DFT results

## Ge2Sb2SeTe4 [Cm], (010) surface plane, 5.9 Å film
r2SCAN results
surface energy: 0.09 J/m²

## Ba2PtPd [P21/m], (010) surface, 4.6 Å film
SG4 results
surface energy: 0.53 J/m²